When YSc3Cu4 [Im-3m] is calculated with GGA-PBEsol, the average volume per atom is 17 Å3/atom.